aqueous [MoO2(C2H5O2)(OH)(H2O)], distorted octahedral, singlet, ligand bound by 1 alcohol O and 1 alcohol OH, protonated at coordinated alcohol O; ligand, in any protonation state: ethylene glycol | B3LYP-D4/C-PCM with no outer waters | O-H bond length of the most positive H: 0.971 Å | zero-point energy: 315.3 kJ/mol | coordination number of Mo: 6
[Fe(OH)(H$_{2}$O)$_{5}$]+ in water, octahedral coordination, spin multiplicity 5 | B3LYP-D4/C-PCM with no outer waters | O-H bond length of the most positive H: 0.971 Å | zero-point energy: 345.4 kJ/mol | coordination number of Fe: 6
[Fe(C$_{2}$H$_{8}$N$_{2}$)(H$_{2}$O)$_{4}$]²⁺ complex in water, octahedral, quintet, ligand bound by 2 amine N; ligand, in any protonation state: ethylenediamine | B3LYP-D4/C-PCM with no outer waters | O-H bond length of the most positive H: 0.971 Å | zero-point energy: 553.8 kJ/mol | coordination number of Fe: 6
[Mo(OH)$_{4}$(H$_{2}$O)$_{2}$] in aqueous solution, distorted octahedral, triplet | B3LYP-D4/C-PCM with no outer waters | O-H bond length of the most positive H: 0.972 Å | zero-point energy: 265.1 kJ/mol | coordination number of Mo: 6
[Cu(C$_{2}$H$_{7}$NO)(H$_{2}$O)$_{2}$]+ in water, T-shaped, singlet, ligand bound by 1 amine N, protonated at alcohol O; ligand, in any protonation state: ethanolamine | B3LYP-D4/C-PCM with no outer waters | O-H bond length of the most positive H: 0.971 Å | zero-point energy: 393.0 kJ/mol | coordination number of Cu: 3
[Ga(NCS)(H$_{2}$O)$_{5}$]²⁺ complex in water, octahedral, singlet, ligand bound by 1 N; ligand, in any protonation state: thiocyanate | B3LYP-D4/C-PCM with no outer waters | O-H bond length of the most positive H: 0.974 Å | zero-point energy: 359.9 kJ/mol | coordination number of Ga: 6
[Cr(NH$_{2}$OH)(H$_{2}$O)$_{5}$]3+ in water, octahedral, quartet, ligand bound by 1 O on N, protonated at amine N; ligand, in any protonation state: hydroxylamine | B3LYP-D4/C-PCM with no outer waters | O-H bond length of the most positive H: 0.975 Å | zero-point energy: 449.8 kJ/mol | coordination number of Cr: 6
[Fe(C$_{6}$H$_{4}$O$_{2}$)(H$_{2}$O)$_{4}$]+ in water, octahedral, sextet, ligand bound by 2 phenolic O; ligand, in any protonation state: catecholate | B3LYP-D4/C-PCM with no outer waters (remark: a ligand is largely a radical, so the oxidation state is only formal) | O-H bond length of the most positive H: 0.971 Å | zero-point energy: 481.6 kJ/mol | coordination number of Fe: 6